Simulation summary

We ran r²SCAN on Al on Zn's site next to Al on Zn's site in ZnTe (space group F-43m) (charge 0, Cs symmetry) and found that its bond length Al-Al (at the defect, 64-site cell, one k-point) is 2.552 Å and its net spin moment is 0 μB.